Calculated properties

A sheet of GaTe (two layers, parallel, Te over a hollow) was studied in PBE+D3(BJ), where its lattice constant a equals 4.076 Å, its mean distance to the nearest neighbour equals 2.564 Å, its height between the outermost atoms equals 13.32 Å and its spacing of the two layers' centres equals 8.307 Å.